First-principles data

| crystal | system | theory | result |
|---|---|---|---|
| the first transition state in the aqueous cleavage of the Si-O bond of SiF-O at a corner of the cage Si4O6, whose other corners bear H (a cluster model of SiO2) by H3PO4 | 3 further explicit waters, etchant at 1 mol/L, associative path; at this point: Si-O forms | ωB97M-V/SMD//B3LYP-D4 | Si-O Wiberg bond order (bond to the leaving group) 0.68; intrinsic atomic orbital charge on the central Si 1.96 e; intrinsic atomic orbital charge on the leaving O -1.01 e; Si-O Wiberg bond order (forming bond) 0.18 |
| first transition state in the aqueous cleavage of the Si-O bond of Si(CH3)3-OSiH3 (a cluster model of a low-k organosilicate) by HF | 3 further explicit waters, etchant at 1 mol/L, associative path; at this point: Si-F forms and 2 H transfers | ωB97M-V/SMD//B3LYP-D4 | Si-O Wiberg bond order (bond to the leaving group) 0.49; intrinsic atomic orbital charge on the central Si 1.53 e; intrinsic atomic orbital charge on the leaving O -1.01 e; Si-F Wiberg bond order (forming bond) 0.27 |